First-principles data

* amorphous gallium zinc oxide with an atomic Ga:Zn ratio of 1:2, O atom (bonded to 1 Ga and 3 Zn; 4.00 Å from the defect) at interstitial H (charge +1; as a hydroxyl; nearest metals Zn at 2.3 Å, Zn at 2.4 Å, Ga at 2.5 Å, Zn at 2.5 Å and Zn at 2.5 Å): r2SCAN (remark: not checked against measurements; a learned potential made the glass; without the cell's charged background, about 0.2 eV higher per unit of positive charge; with the core hole its sign may differ) ΔEB(O 1s, initial state) with respect to the pristine-film O average 0.92 eV, ΔEB(O 1s, initial state) with respect to the same site in the defect-free cell 0.23 eV
* reaction Al(CH3)3* → Al(CH3)2* + CH3* on Al-terminated γ-TiAl(110) precovered with 17.5 Al per nm², 1.37 nm² cell: rev-vdW-DF2 (remark: this method puts whole depositions too far uphill; an adsorbed state may be short-lived) energy change of the surface reaction, each species adsorbed on its own -0.08 eV
* amorphous phase of In-Ga-Zn-O with 2:1:2 cation stoichiometry, O atom (bonded to 3 In and 1 Zn; 3.03 Å from the defect) at interstitial H (charge -1; as a hydroxyl; nearest metals Zn at 2.6 Å, Zn at 2.7 Å, In at 2.7 Å, Ga at 3.0 Å and Zn at 3.2 Å): HSE06 on r2SCAN geometries (remark: such values missed their lab check; a learned potential made the glass; it may ionize in a larger cell; metals trap two of the electrons, and in HSE06 such forms are almost never as stable as charge +1; includes a lasting rearrangement of the glass) C_Q (e²qQ/h) of ¹⁷O 4.64 MHz
* amorphous indium gallium oxide with an atomic In:Ga ratio of 1:1, Ga atom (bonded to 4 O; 3.47 Å from the defect) at an O vacancy (charge 0; the missing O was bonded to 1 In and 2 Ga; nearest metals In at 1.3 Å, Ga at 1.6 Å, In at 3.5 Å, Ga at 3.5 Å and Ga at 3.5 Å): HSE06 on r2SCAN geometries (remark: such values missed their lab check; a learned potential made the glass; includes a lasting rearrangement of the glass; the sign means little, as η is near 1) nuclear quadrupole coupling constant C_Q of ⁷¹Ga -10.2 MHz
* MgZn7Se8 (space group F-43m), C on Zn's site, an ordered alloy, on the 24g site with 4 Se neighbours at a mean 2.46 Å: r2SCAN with HSE06 band edges (remark: the host's gap may be too narrow) E(2+/+) - E_VBM 0.66 eV, E_CBM - E(2+/+) 1.83 eV, E(+/0) - E_VBM 1.29 eV, E_CBM - E(+/0) 1.21 eV, E(0/-) - E_VBM 1.84 eV, E_CBM - E(0/-) 0.66 eV
* dissociation of adsorbed Si3H8 into SiH3SiHSiH3* and H* on Si-terminated TaSi2(10-12) bearing 7.9 CH3 per nm², 1.53 nm² cell: harmonic transition-state theory on r2SCAN+rVV10//rev-vdW-DF2 (remark: the same calculation in rev-vdW-DF2 missed its lab check on clean surfaces' barriers; the layer has a lower arrangement that the search missed; the saddle has no imaginary mode on a rigid slab; the surface itself rearranges; counts from the reactant's rearranged layer; the top may be too high, as its layer is in a higher form than the reactant's; any barrier to entering the layer is left out; the saddle is mainly another motion than the bond's breaking; further bonds break past the saddle) log10 of the probability of reaction per impinging gas molecule at 300 °C, provided the layer does not block it -18.1
* wolfram (W) (space group Im-3m, no. 229), Al_W-O_i pair, 108-site supercell: RPBE on rescaled r2SCAN geometries (remark: not checked against measurements; the interaction reaches far, so further shells and periodic images may matter) Eb of the most stable configuration found (Eb > 0 for attraction) 1.282 eV
* Si4O5N2/Si(001) stack, Si atom (bonded to 1 F at 1.58 Å, 2 O at 1.64 to 1.66 Å and 1 N at 1.76 Å; bonded to the added F; 2.5 Å into the amorphous Si4O5N2 from the interface) at an O vacancy with added 2 F (charge 0; 1.5 Å into the amorphous Si4O5N2 from the interface) in a stack: HSE06 (remark: one small model of the interface) Si IAO charge (ground state) 1.81 e
* Al(CH3)3 adsorbed on Al-terminated Al3Ti(110) precovered with 6.4 I per nm², 1.4 nm² cell: r2SCAN+rVV10//rev-vdW-DF2 (remark: the same calculation in rev-vdW-DF2 missed its lab check on clean surfaces; an adsorbed state may be short-lived; the layer has a lower arrangement that the search missed; it binds differently on the clean surface) coverage-induced change in adsorption energy from the clean surface (positive if weaker) 0.55 eV
* alpha-aluminum(III) oxide (space group R-3c, no. 167), (O_i–Y_Al) defect complex, charge 0, atom: O with 1 O at 1.43 Å, 1 Al at 1.72 Å and 1 Y at 2.36 Å, part of the defect: PBEsol ΔSCF on r2SCAN geometries (remark: such values missed their lab check) binding-energy shift of the O 1s photoemission peak from its position in the defect-free material 1.12 eV
* amorphous gallium zinc oxide with an atomic Ga:Zn ratio of 5:1, O atom (bonded to 2 Ga and 2 Zn; to 2 Ga and 1 Zn without the defect; 2.42 Å from the defect) at an O vacancy with one H 2.8 Å away (charge -1; as H on metal; the missing O was bonded to 3 Ga; the metals nearest to the vacant site are Ga at 1.5 Å, Ga at 1.6 Å, Ga at 2.3 Å, Ga at 2.9 Å and Ga at 3.1 Å): LAK on r2SCAN geometries (remark: such values missed their lab check; a learned potential made the glass; metals trap two of the electrons) C_Q (e²qQ/h) of ¹⁷O 2.99 MHz
* nickel at the (0001)/(0001) ruthenium–titanium coincidence interface, one solute atom per 1.01 nm², matched at 16:13 surface cells, rotated by 13.9°, Ti strained by 2.2% and 2.2%: RPBE (remark: not checked against measurements; an idealized interface, with no sites tried inside the Ti) segregation energy at the preferred site with respect to the substitutional position in bulk Ru (negative = exothermic) -0.55 eV